Calculated properties

compound	space group	system	theory	result
Ir2Cu3Al3	P-62m, #189	-	SevenNet-l3i5 (machine-learned potential)	softest optical mode frequency at q = 0 (negative if unstable) 34.29 cm⁻¹
TaNbRu3Co3	P4mm	-	DFT (PBEsol)	softest optical mode frequency at q = 0 (negative if unstable) 125.1 cm⁻¹; ρph(300 K) in the ab plane 23.63 μΩ-cm; ρc (phonon-limited, 300 K) 33.75 μΩ-cm; electron-phonon interaction constant lambda 0.616; electronic mean free path ℓ at room temperature 4.190 nm
Ba2AsPS6	R3, #146	keeping the Ca2AsPS6 lattice	r2SCAN+D3(BJ)	softest optical mode frequency at q = 0 (negative if unstable) -72.96 cm⁻¹
In2Al2SbAs3	P-4m2	+1.5% uniaxial strain along [001]	DFT (r2SCAN)	softest optical mode frequency at q = 0 (negative if unstable) 39.84 cm⁻¹